Calculated properties

1. monoclinic ZrO$_2$, point defect Rh$_\text{Zr}$, charge +2, spin 3/2, about C1 symmetry, nucleus: Zr with 7 O at 2.03 to 2.29 Å, 3.8 Å from the atom with the most spin: PBEsol on HSE06 geometries (remark: hardly checked against measurements for such a metal; a lower, rearranged state exists; the isotropic part is numerically unsure by about 3 MHz; the isotropic part lacks core polarization) isotropic ⁹¹Zr HFCC 2.31 MHz